Q: What does RPBE at r2SCAN's lattice give for N on O's site next to a vacancy of Al in α-Al2O3 [R-3c] (charge -3, C1 symmetry)?
A: The mean separation of the defect's nitrogen atom from 3 neighbouring aluminum atoms is 1.845 Å.